| Formula | Symmetry | Case | Method | Remark | Result |
|---|---|---|---|---|---|
| Mn₈BC₃ | #89 | - | DFT-r2SCAN | - | formation energy from the elements 0.29 eV/atom |
| ordered HgS₀.₂₅Se₀.₇₅ | #160 | lattice parameters set to Cd₄SSe₃ values | MACE-MPA-0 (machine-learned potential) | without LO-TO splitting | top zone-centre optical mode 233 cm-1 |
| ordered KSn₀.₅Ge₀.₅Te₂ | #42 | - | DFT-HSE06 | doubtful | hole effective mass (harmonic mean over directions) 1.024 m_e |
| SrPbHf₂O₆ | #44 | under uniaxial strain of -1% in the [001] direction | DFT-r2SCAN | - | a-axis length 5.828 Å; b lattice parameter 8.164 Å; c 5.781 Å; density 9.029 g/cm^3; average distance from each atom to its closest neighbor 2.171 Å; smallest first-neighbour distance of lead 2.606 Å |
| PdNi₂Al | #123 | - | DFT-r2SCAN | without LO-TO splitting | top zone-centre optical mode 307 cm-1 |
| Ca₂CdTe₂S | #71 | - | r2SCAN+D4 | - | one-third of the trace of the high-frequency dielectric tensor 6.694; orientationally averaged refractive index in the long-wavelength limit 2.587 |
| WTi₃C₄ | #25 | - | MACE-MPA-0 (machine-learned potential) | - | lowest zone-center optical phonon frequency (negative if imaginary) 107.4 cm-1 |
| Cd4As3P5 | P2 | - | PET-OMAD-S (machine-learned potential) | - | bulk modulus 46 GPa |
| PbGaAlSe4 | P4/nbm | - | MS0 | - | mean atomic volume 26.9 Å³ per atom |
| CaRu₂Al₃ | #123 | - | HISS | without LO-TO splitting | top zone-centre optical mode 424 cm-1 |
| Si3C2Ge | I-4m2 | -1.5% biaxial strain in the (100) plane | PET-MAD-S 1.6 (machine-learned potential) | - | strain-induced change in total energy 5.879 meV per atom; mean in-plane stress (negative in compression) -4.878 GPa |
| LuCuO₂ | #166 | - | DFT-r2SCAN | doubtful | hole effective mass (harmonic mean over directions) 2.264 m_e |